Simulation summary

Calculations on H3PO4-induced splitting of Sn(OH)3-OSn(OH)3 (SnO2 model cluster) at its Sn–O bond under aqueous conditions (1 further explicit water, [etchant] = 1 M, path with the metal binding the incoming group first) with LC-ωPBE-D3(BJ)/SMD//B3LYP-D4 (remark: this method missed its lab check; includes the metal's uptake of water; the metal may hold too few waters; forms with a further bridge, which can be much lower, were left out) yield a Gibbs free energy of association of the separated reactants into the reactant complex at 25 °C of -24.7 kJ/mol, a G(first intermediate) − G(separated reactants) at 25 °C (intermediate with the bond intact and a new non-water group on the metal) of -75.3 kJ/mol, a ΔG of TS2 vs. separated reactants (H transfer, 25 °C) of -57.6 kJ/mol, a Gibbs energy of the 2nd intermediate with respect to the infinitely separated reactants at 25 °C (bond retained, new group other than water coordinated to the metal) of -70.3 kJ/mol and a product-complex free energy at 25 °C, referenced to the free reactants of -31.8 kJ/mol.